First-principles data

Within derived from HSE06, and from the study of doping limits (r2SCAN, against HSE06's band edges), Ag1 B1 O2 in Cc, #9 is found to have an energy difference between the n-type and p-type doping limits of 1.84 eV.
ordered Mg₀.₈Zn₀.₂O in C2/m, #12 was studied in derived from HSE06, and from the study of doping limits (r2SCAN, against HSE06's band edges), where its energy difference between the n-type and p-type doping limits equals 3.71 eV.
pyrochlore Tb₂Sn₂O₇ was studied in derived from HSE06, and from the study of doping limits (r2SCAN, against HSE06's band edges), where its energy difference between the n-type and p-type doping limits equals 3.19 eV.
Ga4AsP3 in Amm2 was studied in derived from HSE06, and from the study of doping limits (r2SCAN+rVV10, against HSE06's band edges), where its energy difference between the n-type and p-type doping limits equals 2.77 eV.
Al1 As1 S1 Zn1 in Pmn2₁, #31 was studied in derived from HSE06, and from the study of doping limits (r2SCAN, against HSE06's band edges), where its energy difference between the n-type and p-type doping limits equals 1.44 eV.
Al2 In1 N3 in Cmc2₁, #36 was studied in derived from HSE06+D3, and from the study of doping limits (r2SCAN, against HSE06's band edges), where its energy difference between the n-type and p-type doping limits equals 3.96 eV.
Mo1 O6 Sr2 Zn1 in I4/m, #87 was studied in derived from HSE06, and from the study of doping limits (r2SCAN, against HSE06's band edges), where its energy difference between the n-type and p-type doping limits equals 2.21 eV.
Within derived from HSE06, and from the study of doping limits (r2SCAN, against HSE06's band edges), Ba1 Rh2 Si9 in C2/c, #15 is found to have an energy difference between the n-type and p-type doping limits of 1.45 eV.
Cd1 Hg1 Mg2 S4 in Pc, #7 was studied in derived from HSE06, and from the study of doping limits (r2SCAN+rVV10, against HSE06's band edges), where its energy difference between the n-type and p-type doping limits equals 2.28 eV.
Be1 Cu2 Si1 Te4 in I-4, #82 was studied in derived from HSE06, and from the study of doping limits (r2SCAN, against HSE06's band edges), where its energy difference between the n-type and p-type doping limits equals 0.71 eV.
Within derived from HSE06, and from the study of doping limits (r2SCAN+rVV10, against HSE06's band edges), Ca1 Cd2 Sb2 in P-3m1, #164 is found to have an energy difference between the n-type and p-type doping limits of 1.39 eV.
Cu2 In2 S1 Te3 in C2, #5 was studied in derived from HSE06, and from the study of doping limits (r2SCAN+rVV10, against HSE06's band edges), where its energy difference between the n-type and p-type doping limits equals 1.07 eV.
Within derived from HSE06, and from the study of doping limits (r2SCAN+rVV10, against HSE06's band edges), As1 Cd1 P1 in I2₁2₁2₁, #24 is found to have an energy difference between the n-type and p-type doping limits of 1.51 eV.
K1 Sb1 Se2 in P-1, #2 was studied in derived from HSE06, and from the study of doping limits (r2SCAN+rVV10, against HSE06's band edges), where its energy difference between the n-type and p-type doping limits equals 1.20 eV.
AgMgGaTe3 in I-42d was studied in derived from HSE06, and from the study of doping limits (r2SCAN, against HSE06's band edges), where its energy difference between the n-type and p-type doping limits equals 0.78 eV.
Within derived from HSE06, and from the study of doping limits (r2SCAN, against HSE06's band edges), Ge1 Sc2 Te4 in C2/m, #12 is found to have an energy difference between the n-type and p-type doping limits of -0.30 eV.
Cd1 Te1 was studied in derived from HSE06, and from the study of doping limits (r2SCAN, against HSE06's band edges), where its energy difference between the n-type and p-type doping limits equals 2.16 eV.
Within derived from HSE06, and from the study of doping limits (r2SCAN, against HSE06's band edges), Ba2 N3 Nb1 in C2/c, #15 is found to have an energy difference between the n-type and p-type doping limits of 2.60 eV.
Within derived from HSE06, and from the study of doping limits (r2SCAN+rVV10, against HSE06's band edges), Ca3PtSb2 in Pnma is found to have an energy difference between the n-type and p-type doping limits of 1.73 eV.
Within derived from HSE06, and from the study of doping limits (r2SCAN, against HSE06's band edges), ilmenite CdSnO₃ is found to have an energy difference between the n-type and p-type doping limits of 2.51 eV.
Ga2 N4 Sr3 in C2/c, #15 was studied in derived from HSE06, and from the study of doping limits (r2SCAN, against HSE06's band edges), where its energy difference between the n-type and p-type doping limits equals 1.63 eV.
MgHg4Te5 in I-4m2 was studied in derived from HSE06, and from the study of doping limits (r2SCAN+rVV10, against HSE06's band edges), where its energy difference between the n-type and p-type doping limits equals 1.04 eV.
Ge2 Sb2 Se5 in P-3m1, #164 was studied in derived from HSE06, and from the study of doping limits (r2SCAN+rVV10, against HSE06's band edges), where its energy difference between the n-type and p-type doping limits equals -0.11 eV.
Ba1 Ge2 O5 in Cmce, #64 was studied in derived from HSE06, and from the study of doping limits (r2SCAN+rVV10, against HSE06's band edges), where its energy difference between the n-type and p-type doping limits equals 2.99 eV.